Simulation summary

1. a-SiO2 (4.1 OH/nm²), reaction [C2H3O2]* + Hf(MeCp)2Me(OMe) → Me* + [C2H3O2]Hf(MeCp)2(OMe) (Hf(MeCp)2Me(OMe) = methoxo(methyl)bis(methylcyclopentadienyl)hafnium) at a full inhibitor layer of acetic acid (bound by AcOH + OH* → C2H3O2* + H2O; 3.4 per nm²), less one molecule per cell,, 1.45 nm² supercell, gas pressure 10 Pa: transition-state theory on rev-vdW-DF2//r2SCAN+rVV10 (remark: not checked against measurements; an unconfirmed saddle; one patch of a glass that a learned potential made; the separated products may be too high; the slab has a lower form; with estimated vibrations) log10 of the net rate per site in s⁻¹, ignoring competing reactions (150 °C) -16.2, log10 of the net rate per site in s⁻¹, ignoring competing reactions (250 °C) -13.5, log10 of the net rate per site in s⁻¹, ignoring competing reactions (350 °C) -11.6
2. bare Ru(0001) slab, reaction AlMe2(OiPr) → AlMe(OiPr)* + Me* (AlMe2(OiPr) = isopropoxodimethylaluminium), 1.01 nm² supercell, gas pressure 10 Pa: transition-state theory on rev-vdW-DF2//r2SCAN+rVV10 (remark: this method missed its lab check on sticking probabilities; an upper limit; no saddle was found) log10 of the net rate per site in s⁻¹, ignoring competing reactions (150 °C) 4.4, log10 of the net rate per site in s⁻¹, ignoring competing reactions (250 °C) 4.3, log10 of the net rate per site in s⁻¹, ignoring competing reactions (350 °C) 4.3, log10 of the net rate per site in s⁻¹, ignoring competing reactions (450 °C) 3.5